According to r2SCAN, Sr3Pd2Zn3 (Cmcm) has a dip position in the reflection spectrum of 630 nm and a reflectivity at the bottom of the spectral dip of 60 %. According to r2SCAN, hexagonal Mg3NiGa3Ge2 (P-62m) has a dip position in the reflection spectrum of 440 nm and a reflectivity at the bottom of the spectral dip of 58 %. At the r2SCAN level, tetragonal Sc2RuInC (P4/mmm) shows a dip position in the reflection spectrum of 520 nm and a reflectivity at the bottom of the spectral dip of 43 %. According to r2SCAN, orthorhombic Y3Zn2Al9 (Immm) has a dip position in the reflection spectrum of 470 nm and a reflectivity at the bottom of the spectral dip of 60 %. According to r2SCAN, tetragonal Zr3Ru2Zn (P4/mmm) has a dip position in the reflection spectrum of 400 nm and a reflectivity at the bottom of the spectral dip of 45 %. According to r2SCAN, cubic ZrPtAuIn (F-43m) has a dip position in the reflection spectrum of 410 nm and a reflectivity at the bottom of the spectral dip of 41 %. At the r2SCAN level, orthorhombic ordered Sr0.5Ca0.5 (Pmma) shows a dip position in the reflection spectrum of 570 nm and a reflectivity at the bottom of the spectral dip of 57 %. At the r2SCAN level, orthorhombic Sr4Cu3Ag (Pmm2) shows a dip position in the reflection spectrum of 400 nm and a reflectivity at the bottom of the spectral dip of 42 %. At the r2SCAN level, orthorhombic Mg8RhPd2 (Immm) shows a dip position in the reflection spectrum of 480 nm and a reflectivity at the bottom of the spectral dip of 53 %. According to r2SCAN, hexagonal Sc2Cu3Si (P63/mmc) has a dip position in the reflection spectrum of 520 nm and a reflectivity at the bottom of the spectral dip of 45 %. At the r2SCAN level, cubic Li15Ge4 (I-43d) shows a dip position in the reflection spectrum of 420 nm and a reflectivity at the bottom of the spectral dip of 38 %. At the r2SCAN level, tetragonal RhIrIn2 (P4/mmm) shows a dip position in the reflection spectrum of 460 nm and a reflectivity at the bottom of the spectral dip of 41 %. According to r2SCAN, cubic VNi4Pt (F-43m) has a dip position in the reflection spectrum of 400 nm and a reflectivity at the bottom of the spectral dip of 60 %. According to r2SCAN, Ta6Mo5Si (Immm) has a dip position in the reflection spectrum of 400 nm and a reflectivity at the bottom of the spectral dip of 53 %. According to r2SCAN, tetragonal Sr4CdTl3 (I4/mmm) has a dip position in the reflection spectrum of 560 nm and a reflectivity at the bottom of the spectral dip of 55 %. According to r2SCAN, rhombohedral La2Cu5Zn12 (R-3m) has a dip position in the reflection spectrum of 610 nm and a reflectivity at the bottom of the spectral dip of 60 %.